{"formula": "Pd-Ni compound PdNi3", "sg": "R-3m, #166", "case": "(10-10) face, 5.2 Å slab", "xc": "r2SCAN", "DOS near EF (about ±0.2 eV) [states/eV per atom]": 0.851, "spin polarisation near the Fermi level [%]": -62.54, "maximum site-projected spin moment [Bohr magnetons]": 1.113}
{"formula": "Sc5SbTe4", "sg": "I4/m", "case": "(001) surface, 8.7 Å film", "xc": "LDA", "DOS near EF (about ±0.2 eV) [states/eV per atom]": 0.707}
{"formula": "Nb5IrRh4", "sg": "P4/mmm", "xc": "r2SCAN+D3(BJ)", "DOS near EF (about ±0.2 eV) [states/eV per atom]": 0.777}
{"formula": "Ni2AgIn2", "case": "(0001) film, about 10 Å thick (on the ordered crystal's own axes), with Pd for the outermost In", "xc": "PBEsol", "DOS near EF (about ±0.2 eV) [states/eV per atom]": 0.598}
{"formula": "manganese aluminum", "sg": "P4/mmm, #123", "case": "(101) face, 12.8 Å slab", "xc": "WC", "DOS near EF (about ±0.2 eV) [states/eV per atom]": 0.683, "spin polarisation near the Fermi level [%]": -38.97, "maximum site-projected spin moment [Bohr magnetons]": 2.716}
{"formula": "Mg-Pd-Zn compound Mg2Pd3Zn", "sg": "P4/mmm, #123", "xc": "HSE06", "DOS near EF (about ±0.2 eV) [states/eV per atom]": 0.210}
{"formula": "TiNb2Ru6Al3", "sg": "Immm", "case": "(001) surface, 6.5 Å film", "xc": "HSE06", "remark": "doubtful", "DOS near EF (about ±0.2 eV) [states/eV per atom]": 0.399}
{"formula": "Ti-Pd compound Ti2Pd3", "sg": "Cmcm, #63", "xc": "HSE06", "DOS near EF (about ±0.2 eV) [states/eV per atom]": 0.489}
{"formula": "Ta-Mo compound Ta3Mo", "sg": "C2/m, #12", "xc": "PBEsol", "DOS near EF (about ±0.2 eV) [states/eV per atom]": 0.981}
{"formula": "tantalum germanide Ta10Ge7", "sg": "P-31m, #162", "case": "(10-11) face, 8.4 Å slab", "xc": "HSE06", "DOS near EF (about ±0.2 eV) [states/eV per atom]": 0.325}
{"formula": "Hf4ZrSTe9", "sg": "Cm, #8", "case": "ultrathin sheet, number of layers: 2", "xc": "rVV10", "DOS near EF (about ±0.2 eV) [states/eV per atom]": 0.212}
{"formula": "Sc-Ti-Ir compound ScTi4Ir5", "sg": "P4/mmm, #123", "case": "(101) face, 8.7 Å slab", "xc": "r2SCAN", "remark": "doubtful", "DOS near EF (about ±0.2 eV) [states/eV per atom]": 0.638}
{"formula": "titanium manganese antimonide TiMnSb", "sg": "Pnma, #62", "case": "(100) face, 13.4 Å slab", "xc": "r2SCAN+rVV10", "remark": "doubtful", "DOS near EF (about ±0.2 eV) [states/eV per atom]": 0.489, "spin polarisation near the Fermi level [%]": -52.84, "maximum site-projected spin moment [Bohr magnetons]": 3.522}
{"formula": "Ag-Cu compound Ag4Cu3", "sg": "C2/m, #12", "xc": "LDA", "DOS near EF (about ±0.2 eV) [states/eV per atom]": 0.278}
{"formula": "MgCo3Al2", "case": "(110) film, about 8 Å thick, with Tl for the outermost Al", "xc": "LDA", "DOS near EF (about ±0.2 eV) [states/eV per atom]": 1.256, "spin polarisation near the Fermi level [%]": -53.47, "maximum site-projected spin moment [Bohr magnetons]": 0.839}
{"formula": "TiTa2NbC4", "sg": "P4/mmm", "xc": "HSE06", "remark": "doubtful", "DOS near EF (about ±0.2 eV) [states/eV per atom]": 0.284}
{"formula": "Mg-Rh-Zn compound MgRh2Zn2", "case": "film, in (100) orientation,, around 14 Å in thickness, indices relative to the ordered structure's axes, outermost Zn exchanged for In", "xc": "vdW-DF-cx", "DOS near EF (about ±0.2 eV) [states/eV per atom]": 0.393}
{"formula": "calcium manganese antimonide CaMnSb2", "sg": "P4/nmm, #129", "case": "(100) face, 8.6 Å slab", "xc": "PBEsol", "remark": "not the ground state", "DOS near EF (about ±0.2 eV) [states/eV per atom]": 0.688, "spin polarisation near the Fermi level [%]": 0.25, "maximum site-projected spin moment [Bohr magnetons]": 2.800}
{"formula": "Mo-Cu compound MoCu", "sg": "P4/mmm, #123", "case": "(110) face, 9.1 Å slab", "xc": "LDA", "DOS near EF (about ±0.2 eV) [states/eV per atom]": 1.165}
{"formula": "Ag-Cu-Al compound Ag3Cu2Al2", "sg": "R3m, #160", "xc": "LDA", "DOS near EF (about ±0.2 eV) [states/eV per atom]": 0.295}
{"formula": "sodium ozonide", "sg": "Imm2, #44", "case": "(010) face, 13.5 Å slab", "xc": "vdW-DF", "DOS near EF (about ±0.2 eV) [states/eV per atom]": 0.361}
{"formula": "ScZr2Zn3", "sg": "P4/mmm", "case": "(110) surface, 9.3 Å film", "xc": "PBEsol", "DOS near EF (about ±0.2 eV) [states/eV per atom]": 1.023}
{"formula": "Y-Ru-Cu compound Y4RuCu3", "sg": "P4/mmm, #123", "case": "(110) face, 12.0 Å slab", "xc": "BEEF-vdW", "DOS near EF (about ±0.2 eV) [states/eV per atom]": 0.890}
{"formula": "Fe-Co-Ni compound FeCo2Ni4", "sg": "R3m, #160", "case": "(11-20) face, 3.7 Å slab", "xc": "r2SCAN", "DOS near EF (about ±0.2 eV) [states/eV per atom]": 0.851, "spin polarisation near the Fermi level [%]": -65.88, "maximum site-projected spin moment [Bohr magnetons]": 3.168}
{"formula": "Sc4BBrCl4", "sg": "C2/m", "xc": "PBEsol", "DOS near EF (about ±0.2 eV) [states/eV per atom]": 0.432, "isotropic shear modulus μ (Hill approximation) [GPa]": 27.15, "Hill Young's modulus EH [GPa]": 65.41, "Poisson's ratio (Hill)": 0.205, "polycrystalline P-wave velocity [km s⁻¹]": 4.697, "speed of sound (shear waves, polycrystal) [km s⁻¹]": 2.861}
{"formula": "Pd-Ag-Sn compound PdAg4Sn", "sg": "C2/m, #12", "xc": "r2SCAN+SOC", "DOS near EF (about ±0.2 eV) [states/eV per atom]": 0.300}
{"formula": "L12 titanium trialuminide", "xc": "LDA", "DOS near EF (about ±0.2 eV) [states/eV per atom]": 0.592, "average vF [10⁵ m/s]": 5.202}
{"formula": "Pd2Cu7", "sg": "P-31m", "case": "(11-20) surface, 9.0 Å film", "xc": "HSE06", "DOS near EF (about ±0.2 eV) [states/eV per atom]": 0.233}
{"formula": "Y6N5F", "sg": "C2/m, #12", "case": "(010) face, 10.3 Å slab", "xc": "HSE06", "DOS near EF (about ±0.2 eV) [states/eV per atom]": 0.171}
{"formula": "iridium palladium telluride IrPd2Te6", "sg": "P-31m, #162", "case": "(10-10) face, 12.3 Å slab", "xc": "r2SCAN+SOC", "DOS near EF (about ±0.2 eV) [states/eV per atom]": 0.533}
{"formula": "MnGaB", "sg": "Cmmm", "case": "(110) surface, 11.1 Å film", "xc": "HISS", "DOS near EF (about ±0.2 eV) [states/eV per atom]": 0.237, "spin polarisation near the Fermi level [%]": -20.65, "maximum site-projected spin moment [Bohr magnetons]": 3.457}
{"formula": "AuAgSn2", "sg": "P21/m", "case": "(010) surface, 4.3 Å film", "xc": "PBEsol", "DOS near EF (about ±0.2 eV) [states/eV per atom]": 0.473}